Within r2SCAN+rVV10, F2 adsorbed at the hydroxylated (111) facet of bixbyite-structured In2O3 bearing 3.4 bridging OH groups per nm² (coverage 0.56 per nm², reacted: split into 2 × F (on In), 1 F-F bond opened) (remark: not checked against measurements; other products may be lower) is found to have a reactive chemisorption energy, gas-phase reference (negative = exothermic) of -3.78 eV.
Within r2SCAN+rVV10, HfCp(NMe2)3 adsorbed on hydroxylated monoclinic HfO2(001), with 7.6 bridging OH per nm² (coverage 0.95 per nm², reacted: HfC11H24N3 (with H from the surface, on Hf and O)) (remark: not checked against measurements; other products may be lower) is found to have a reactive chemisorption energy, gas-phase reference (negative = exothermic) of -1.85 eV.
Within HSE06-D3//r2SCAN+rVV10, MeOH adsorbed on bare tetragonal SrTiO3(001), SrO-ended (coverage 0.83 per nm², reacted: split into CH3O (on Sr) and H (on O), 1 O-H bond opened) (remark: not checked against measurements; the real surface's reconstruction is left out) is found to have a reactive chemisorption energy, gas-phase reference (negative = exothermic) of -1.58 eV.
HBr adsorbed on bare WC(0001), ending in W (coverage 1.14 per nm², reacted: split into Br (on W) and H (on W), 1 Br-H bond opened) was studied in rev-vdW-DF2 (remark: the same calculation in r2SCAN+rVV10 missed its lab check; other products may be lower), where its reactive chemisorption energy, gas-phase reference (negative = exothermic) equals -3.49 eV.
GaMe3 adsorbed on bare Ge(111), with adatoms and rest atoms (2×2) (coverage 0.60 per nm², reacted: split into GaC2H6 (on Ge) and CH3 (on Ge), 1 Ga-C bond opened) was studied in rev-vdW-DF2//r2SCAN+rVV10 (remark: the same calculation in r2SCAN+rVV10 missed its lab check; other products may be lower), where its reactive chemisorption energy, gas-phase reference (negative = exothermic) equals -1.41 eV.
Within rev-vdW-DF2, SiH2I2 adsorbed on bare Pt(111) (coverage 0.94 per nm², reacted: split into SiH (on Pt), H (on Pt) and 2 × I (on Pt), 1 Si-H and 2 I-Si bonds opened) (remark: the same calculation in r2SCAN+rVV10 missed its lab check) is found to have a reactive chemisorption energy, gas-phase reference (negative = exothermic) of -4.44 eV.
Within r2SCAN+rVV10, hexafluorobutadiene adsorbed on GaN(0001), with OH on three in four of the top Ga atoms and H2O on the rest (coverage 0.95 per nm², reacted: split into C4H2OF5 (with H2O from the surface, on O) and F (on Ga), 1 C-F bond opened) (remark: not checked against measurements; the slab has an unscreened polarization field; the surface is metastable, as it has a lower form; other products may be lower) is found to have a reactive chemisorption energy, gas-phase reference (negative = exothermic) of -2.95 eV.
Within rev-vdW-DF2//r2SCAN+rVV10, MoCl5* on β-Ga2O3(010) fluorinated with 2.9 on-top and 8.7 bridging F per nm² (coverage 0.73 per nm², reacted: split into MoFCl4 (with F from the surface, on F and Ga) and Cl (on Ga), 1 Mo-Cl bond opened) (remark: not checked against measurements; the surface is metastable, as it has a lower form; other products may be lower) is found to have a reactive chemisorption energy, gas-phase reference (negative = exothermic) of -1.72 eV.
atomic N on the (10-10) face of β-Si3N4 with 4.5 NH2 and 4.5 NH per nm² (coverage 0.76 per nm², reacted: N2H2 (with NH2 from the surface, on Si)) was studied in HSE06-D3//r2SCAN+rVV10 (remark: not checked against measurements; other products may be lower), where its reactive chemisorption energy, gas-phase reference (negative = exothermic) equals -2.59 eV.
NF3 adsorbed on Si0.5Ge0.5(100) with OH on the Si and H on the Ge of each dimer, on alternate sides of the row (coverage 0.82 per nm², reacted: split into NF2 (on Ge) and F (on Si), 1 F-N bond opened) was studied in rev-vdW-DF2//r2SCAN+rVV10 (remark: not checked against measurements; one random arrangement of the alloy; other products may be lower), where its reactive chemisorption energy, gas-phase reference (negative = exothermic) equals -3.31 eV.
Within ωB97M-V//r2SCAN+rVV10, SiMe3Cl adsorbed on bare Si(111), with adatoms and rest atoms (2×2) (coverage 0.65 per nm², reacted: split into SiC3H9 (on Si) and Cl (on Si), 1 Si-Cl bond opened) (remark: the same calculation in r2SCAN+rVV10 missed its lab check; other products may be lower) is found to have a reactive chemisorption energy, gas-phase reference (negative = exothermic) of -2.27 eV.
Within HSE06-D3//r2SCAN+rVV10, SiHCl3 on hydroxyl-covered wurtzite ZnO(0001), bridging OH density 5.6 nm⁻² (coverage 0.92 per nm², reacted: split into SiHCl2 (on O) and Cl (on Zn), 1 Si-Cl bond opened) (remark: not checked against measurements; the slab has an unscreened polarization field; other products may be lower) is found to have a reactive chemisorption energy, gas-phase reference (negative = exothermic) of -3.54 eV.
acetylacetone (enol) adsorbed on hydroxylated MgO(111), with 13.1 bridging OH per nm² (coverage 1.09 per nm², reacted: split into C5H7O2 (unbound) and H (on O), 1 O-H bond opened) was studied in HSE06-D3//r2SCAN+rVV10 (remark: not checked against measurements; other products may be lower), where its reactive chemisorption energy, gas-phase reference (negative = exothermic) equals -0.85 eV.
(CH3)3SiCl adsorbed on bare Re(0001) (coverage 0.95 per nm², reacted: split into SiC3H9 (on Re) and Cl (on Re), 1 Si-Cl bond opened) was studied in rev-vdW-DF2 (remark: the same calculation in r2SCAN+rVV10 missed its lab check; other products may be lower), where its reactive chemisorption energy, gas-phase reference (negative = exothermic) equals -1.78 eV.
Within r2SCAN+rVV10, MoCl5 adsorbed on bare rutile TiO2(110) (coverage 0.87 per nm², reacted: split into MoCl3 (on O and Ti) and 2 × Cl (on Ti), 2 Mo-Cl bonds opened) (remark: not checked against measurements; depends on the slab's thickness; other products may be lower) is found to have a reactive chemisorption energy, gas-phase reference (negative = exothermic) of -3.06 eV.
CO on GaAs(110) with every top Ga capped by one OH and every top As capped by one H (coverage 0.74 per nm², reacted: CHO2 (with OH from the surface, on Ga)) was studied in ωB97M-V//r2SCAN+rVV10 (remark: not checked against measurements; the surface is metastable, as it has a lower form; other products may be lower), where its reactive chemisorption energy, gas-phase reference (negative = exothermic) equals -0.79 eV.
CF2 adsorbed on bare monoclinic ZrO2(001) (coverage 0.93 per nm², reacted: split into CF (on O and Zr) and F (on Zr), 1 C-F bond opened) was studied in HSE06-D3//r2SCAN+rVV10 (remark: not checked against measurements; the surface is metastable, as it has a lower form; other products may be lower), where its reactive chemisorption energy, gas-phase reference (negative = exothermic) equals -4.39 eV.
Within r2SCAN+rVV10, Ga(CH3)3 on bare Ru(10-10) (coverage 1.09 per nm², reacted: split into GaCH3 (on Ru) and 2 × CH3 (on Ru), 2 Ga-C bonds opened) (remark: this method missed its lab check; other products may be lower) is found to have a reactive chemisorption energy, gas-phase reference (negative = exothermic) of -4.18 eV.
Within r2SCAN+rVV10, OH adsorbed on AlN(10-10), with one OH on each top Al and one H on each top N (coverage 1.08 per nm², reacted: OH2 (with H from the surface, unbound)) (remark: not checked against measurements; the surface is metastable, as it has a lower form; other products may be lower) is found to have a reactive chemisorption energy, gas-phase reference (negative = exothermic) of -1.06 eV.
CO2 adsorbed on bare Al(111) (coverage 0.91 per nm², reacted: split into O (on Al) and CO (on Al), 1 C-O bond opened) was studied in vdW-DF2 (remark: the same calculation in r2SCAN+rVV10 missed its lab check; other products may be lower), where its reactive chemisorption energy, gas-phase reference (negative = exothermic) equals -2.09 eV.